{"compound": "ordered Nb0.75Ta0.25O2", "space_group": "Cmmm", "system": "on the lattice of Nb3VO8", "method": "LDA", "near-Fermi-level density of states (DOS, window half-width ≈ 0.4 eV) [states/eV per atom]": 0.484}
{"compound": "Ni6MoSi6", "space_group": "P6/mmm", "method": "optB86b-vdW", "remark": "doubtful", "near-Fermi-level density of states (DOS, window half-width ≈ 0.4 eV) [states/eV per atom]": 0.422}